DFT results

According to r2SCAN, Ag₂F₅ (space group C2/m) has a heat of formation of -1.24 eV atom⁻¹.

At the r2SCAN level, Y₂Fe₃Si (space group P6₃/mmc) shows a D_calc of 6.23 g/cm^3, a formation energy with respect to competing phases of 88 meV per atom, a cohesive energy per atom of 4.75 eV atom⁻¹ and a DOS at the Fermi level of 0.12 per eV per atom.

According to r²SCAN+rVV10, NaHfON (space group R3m) has a heat of formation of -2.26 eV atom⁻¹.

According to optB86b-vdW, Cs₂PdBr₆ (space group I4/mmm) has a net magnetic moment μ of 0.00 μB/atom.

At the r²SCAN+rVV10 level, CoMn₂O₄ (space group I4₁/a) shows a heat of formation of -1.88 eV atom⁻¹.

According to PBE, SrAuOBr (space group R3m) has a heat of formation of -1.52 eV atom⁻¹.

At the r2SCAN level, KNaPdC2 (space group P3m1) shows an average volume per atom of 21.4 A^3/atom.

At the vdW-DF-cx level, WSeS (space group R3m) shows a theoretical minimum vertical gap of the isolated monolayer minus its band gap of 0.00 eV, an ionisation energy of a free-standing layer of 5.54 eV, a vacuum potential step across an isolated monolayer of 0.71 eV, a theoretical bandgap difference ΔEg (isolated layer minus bulk crystal) of 0.91 eV and an areal magnetization of an isolated monolayer of 0 μB per nm².

According to r2SCAN, Fe₄Co₃Ni (space group R-3m) has a D_calc of 8.31 g/cm^3, a formation energy with respect to competing phases of 48 meV per atom, a cohesive energy per atom of 4.83 eV atom⁻¹ and a DOS at the Fermi level of 1.02 per eV per atom.

At the r2SCAN level, LiRhF6 (space group R-3) shows a D_calc of 3.87 g/cm^3, a formation energy with respect to competing phases of -27 meV per atom and a cohesive energy per atom of 3.55 eV atom⁻¹.

At the r2SCAN level, Sr₂CmTaO₆ (space group P1) shows a heat of formation of -3.32 eV atom⁻¹.

At the r2SCAN level, WIr₅P (space group P4/mmm) shows a heat of formation of -0.40 eV atom⁻¹.

At the r2SCAN level, TiTaFeB2 (space group Cmmm) shows a net magnetic moment μ of 0.00 μB/atom.

At the r2SCAN level, Na₂TiO₃ (space group Cmcm) shows an average volume per atom of 12.7 A^3/atom.

According to r²SCAN+rVV10, Ca₃SbCl₃ (space group Pm-3m) has a D_calc of 2.79 g/cm^3, a formation energy with respect to competing phases of 75 meV per atom and a cohesive energy per atom of 4.10 eV atom⁻¹.

According to HSE06, Rb₂AgTaS₄ (space group Fddd) has a theoretical minimum direct band gap of 3.55 eV and a D_calc of 3.91 g/cm^3.

According to r2SCAN, Cs₂K₂IrO₄ (space group C2/m) has an average volume per atom of 21.7 A^3/atom.

According to HSEsol, Ba₃Ge₂O₄Te₃ (space group R3m) has a net magnetic moment μ of 0.00 μB/atom.

At the the Bethe-Salpeter equation (on r²SCAN's bands) level, MgCd₂WO₆ (space group R3) shows a BSE binding energy of the lowest singlet exciton of 0.937 eV, an energy of the first bright exciton relative to the lowest singlet exciton of 250 meV, a total oscillator strength per unit volume of the lowest-energy bright exciton of 1.03 per nm³, an oscillator strength f of the lowest-energy bright exciton, maximized over light polarization of 1.5 per nm³ and a ΔEST of 249.1 meV.

At the r²SCAN+rVV10 level, KLiWO₄ (space group P6₃) shows an average volume per atom of 16.9 A^3/atom.

At the r2SCAN level, Ca5Al2S8 (space group P-4) shows a D_calc of 2.36 g/cm^3 and a cohesive energy per atom of 4.74 eV atom⁻¹.

At the r2SCAN level, Mn3Pt5 (space group Im-3m) shows a heat of formation of -0.58 eV atom⁻¹.

At the r²SCAN+rVV10 level, CsCuWS4 (space group I-4) shows a net magnetic moment μ of 0.00 μB/atom.

According to r2SCAN, YOsC2 (space group Cmcm) (no spin) has a D_calc of 9.60 g/cm^3, a cohesive energy per atom of 7.09 eV atom⁻¹ and a DOS at the Fermi level of 0.43 per eV per atom.